Simulation summary

- gas-phase reaction GeCl3(NEt2) → GeHCl3 + EtN=CHMe: transition-state theory on ωB97M-V//PBE0-D3(BJ) (remark: not checked against measurements) log10 of the high-pressure rate constant in s⁻¹ (200 °C) -17.4, log10 of the high-pressure rate constant in s⁻¹ (300 °C) -12.1, log10 of the high-pressure rate constant in s⁻¹ (400 °C) -8.3
- gas-phase reaction SiF3(OiPr) → SiF3(OH) + propene: transition-state theory on PBE0-D3(BJ) (remark: not checked against measurements) log10 of the high-pressure rate constant in s⁻¹ (200 °C) -10.8, log10 of the high-pressure rate constant in s⁻¹ (300 °C) -6.5, log10 of the high-pressure rate constant in s⁻¹ (400 °C) -3.5
- gas-phase reaction TeH(CF3) → Te + CHF3: transition-state theory on CCSD(T)//PBE0-D3(BJ) (remark: not checked against measurements; the products need a change of spin) log10 of the high-pressure rate constant in s⁻¹ (200 °C) -9.6, log10 of the high-pressure rate constant in s⁻¹ (300 °C) -5.7, log10 of the high-pressure rate constant in s⁻¹ (400 °C) -2.9
- gas-phase reaction Si(OMe)3(O2CH) → SiH(OMe)3 + CO2: transition-state theory on PBE0-D3(BJ) (remark: not checked against measurements) log10 of the high-pressure rate constant in s⁻¹ (200 °C) -11.5, log10 of the high-pressure rate constant in s⁻¹ (300 °C) -7.3, log10 of the high-pressure rate constant in s⁻¹ (400 °C) -4.3